| compound | case | method | remark | energy of the separated products relative to the separated reactants [eV] |
|---|---|---|---|---|
| amorphous HfO2 bearing 6.7 fluorine atoms per square nanometer | reaction [C6H6N]H* + Ru(EtCp)2 → [C6H6N]Ru(EtCp)* + EtCpH (Ru(EtCp)2 = bis(ethylcyclopentadienyl)ruthenium) at a full inhibitor layer of aniline (bound by aniline → aniline*; 3.3 per nm²), in-plane cell area 1.19 nm² | r²SCAN+rVV10 | not checked against measurements; one patch of a glass that a learned potential made; the slab has a lower form | 2.83 |